Computed values

Compound & Space group & Case & Theory & Remark & Result \\
\hline
ordered MoS$_{0.75}$Se$_{0.5}$Te$_{0.75}$ & P3m1 & Fe on the Mo site (site 2 of 4), on 1 of 12 sublattice sites & LDA & doubtful: the moment doesn't fit the electron count, so bands are partly filled on this k-mesh & M$_{tot}$ per cell 1.681 μB; largest atomic spin magnetic moment 1.289 μB \\
ordered BiSbSe$_{0.5}$Te$_{2.5}$ & - & sheet & PBE0@PBE & - & calculated electronic band gap 1.59 eV \\
MnBi$_{2}$Te$_{4}$ & R-3m & sheet, 2-layer slab & PBE+D3(BJ) & not the ground state & largest atomic spin magnetic moment 4.250 μB \\
tetragonal YOCl & P4/nmm & (100) surface, 9.8 Å film & PBE & - & calculated electronic band gap 4.21 eV \\
SnSi$_{5}$Ge$_{6}$ & P3m1 & neutral antisite Sn on the Ge sublattice (site 6 of 6), simulation box of 36 atoms & revPBE & - & calculated gap between the highest occupied and lowest unoccupied levels 0.000 eV \\
Sb$_{2}$S$_{3}$ & Pnma & sheet, 2-layer slab & LDA & - & E$_{vac}$ − E$_{CBM}$ 4.48 eV \\
CdMnTe$_{2}$(11-20) surface & R3m & film thickness 4.6 Å & vdW-DF2 & not the ground state & magnetization M 1.25 μB per atom \\
theta-Al2O3 & C2/m & (100) surface, 22.7 Å film & PBE+D3(BJ) & - & ionization potential (IP) 6.68 eV \\
SnS$_{2}$ & - & sheet & HSE06 & - & E$_{vac}$ − E$_{CBM}$ 4.90 eV \\
Cd2ZnTe3 & I-4m2 & (100) surface, 9.1 Å film & PBE & - & calculated minimum direct band gap 1.436 eV \\
Sn2SSeTe2 & P3m1 & neutral Te vacancy (site 1 of 2), 24-atom cell & PBE+D3(BJ) & - & average displacement of first-nearest-neighbor atoms away from the defect site -0.067 angstrom; maximum host-atom displacement Δr$_{max}$ 0.201 angstrom \\
InAl2P3 & Cmc21 & (100) surface, 17.9 Å film & rev-vdW-DF2 & - & E$_{vac}$ − E$_{CBM}$ 4.01 eV \\
1T-PtSe2 & P-3m1 & sheet, 3 layers & MS2 & - & E$_{vac}$ − E$_{CBM}$ 4.74 eV \\
rutile VO$_{2}$(100) surface & P4$_{2}$/mnm & film thickness 4.6 Å & PBEsol & doubtful & E$_{surf}$ 0.93 J/m2 \\
CdGeO$_{3}$(11-20) surface & R-3c & film thickness 10.6 Å & r2SCAN & doubtful: the cells may differ in a second way, such as a distortion that only some of them made, so their differences needn't come from the stated change & calculated minimum direct band gap 1.575 eV \\
Pt$_{3}$Se$_{4}$Te$_{2}$ & P3m1 & I on the Se site (site 1 of 4), on 1 of 16 sublattice sites & PBE+D3(BJ) & - & electronic density of states near the Fermi level (within about 0.4 eV) 0.341 states/eV per atom \\
CuGaS$_{2}$(100) surface & Pmn2$_{1}$ & film thickness 3.8 Å & PW91 & - & E$_{vac}$ − E$_{CBM}$ 3.96 eV \\
ordered In$_{0.5}$Al$_{0.25}$Ga$_{0.25}$Se$_{0.5}$Te$_{0.5}$ & Pm & - & r2SCAN+D3(BJ) & doubtful & conduction-band effective mass 0.12 m0 \\
Al$_{3}$PAsSb & Cm & neutral Al vacancy defect (next to 1 As, 1 P and 2 Sb), supercell size: 54 atoms, reference: pure elements & MACE-MPA-0+D3(BJ) (machine-learned potential) & - & defect formation enthalpy ΔH$_{f}$ 2.00 eV \\
Ge5SiN8 & I-4 & neutral N vacancy (next to 2 Ge and 1 Si), 28-atom cell & PBEsol & - & average displacement of first-nearest-neighbor atoms away from the defect site -0.064 angstrom; maximum host-atom displacement Δr$_{max}$ 0.196 angstrom \\
3C-SiC(110) surface & F-43m & 15.5 Å slab, dangling bonds saturated with H & PBE & - & E$_{vac}$ − E$_{CBM}$ 3.37 eV \\
SiO$_{2}$ & P6$_{4}$22 & - & r2SCAN & doubtful & directionally averaged hole effective mass (harmonic mean) 2.768 m0 \\
HfPbGeSiO$_{8}$ & P-1 & - & SCAN & - & volume 10.8 Å^3/atom \\
W$_{2}$MoS$_{6}$ & Cm & sheet, 1-layer slab & r2SCAN+D3(BJ) & - & mean nearest-neighbour distance 2.403 angstrom; thickness t measured between outermost atomic centres 3.120 angstrom; a-axis length 3.172 angstrom; unit cell dimension b 16.49 angstrom \\